Crystal, Space group, System, Theory, Remark, Result
Mg3ZnCd, Cm, -, r²SCAN, -, density of states within about 0.4 eV of the Fermi level 0.297 states/eV per atom; highest zone-centre vibration of the computed cell 292.9 cm⁻¹
AuGeBi, P3m1, -, TPSS, -, density of states within about 0.4 eV of the Fermi level 0.461 states/eV per atom
Ta3VGa4, Cm, -, r²SCAN, -, density of states within about 0.4 eV of the Fermi level 0.367 states/eV per atom; highest zone-centre vibration of the computed cell 299.8 cm⁻¹
Zr3Sc3Ru2Rh4, I4/mmm, -, r²SCAN, -, density of states within about 0.4 eV of the Fermi level 0.469 states/eV per atom; shear modulus (Hill average) 63.08 GPa; Young's modulus (Hill average) 168.0 GPa; elastic constant C11 256.4 GPa; elastic constant C12 131.3 GPa; elastic constant C13 113.5 GPa
Co4Ni2AlIn5, I4/mmm, -, LDA, -, density of states within about 0.4 eV of the Fermi level 0.647 states/eV per atom
TaVMn4Ga2, I4/mmm, -, PBEsol, doubtful, density of states within about 0.4 eV of the Fermi level 0.663 states/eV per atom; spin polarisation near the Fermi level -58.87 %; shear modulus (Hill average) 101.5 GPa; Young's modulus (Hill average) 261.1 GPa; highest zone-centre vibration of the computed cell 309.8 cm⁻¹; largest spin moment on one atom 1.367 μB
SiGe4C, Cm, -, r²SCAN, -, density of states within about 0.4 eV of the Fermi level 0.047 states/eV per atom; highest zone-centre vibration of the computed cell 647.5 cm⁻¹; energy of mixing from Si5C and Ge5C in the Imm2 structure 35.56 meV/atom
Ti6HfNb2In3, Cmmm, (001) plane strained biaxially by -2.4%, HSE12+SOC, -, "density of states within about 0.4 eV of the Fermi level 0.618 states/eV per atom; energy relative to the unstrained cell 11.42 meV/atom; mean in-plane stress, positive in tension -4.037 GPa"
Ba3Sc2ZrO9, P-3m1, -, rMS-RPBEl, -, density of states within about 0.4 eV of the Fermi level 0.797 states/eV per atom
Mg3La2Ag, Pmm2, -, HSE03, -, density of states within about 0.4 eV of the Fermi level 0.731 states/eV per atom
Fe2PdPtNi4B4, Amm2, -, PBEsol, -, density of states within about 0.4 eV of the Fermi level 0.775 states/eV per atom; spin polarisation near the Fermi level -25.55 %; highest zone-centre vibration of the computed cell 562.9 cm⁻¹; largest spin moment on one atom 1.874 μB; energy of mixing from FePdNi2B2 and FePtNi2B2 in the Fmm2 structure -0.412 meV/atom
Ca3NbO4, P2/c, -, WC, -, density of states within about 0.4 eV of the Fermi level 0.176 states/eV per atom